freestanding HfO2 membrane with (110) faces and 6 cation layers, derived from the tetragonal P42/nmc polymorph, indices for (a, b, c) = (3.6, 3.6, 5.2) Å, 1 HF(ads) per 26 Å² on each side | LDA on r2SCAN+rVV10 geometries (remark: not checked against measurements) | energy of the crystal that it was cut from relative to the bulk monoclinic (P21/c) phase 114.6 meV per cation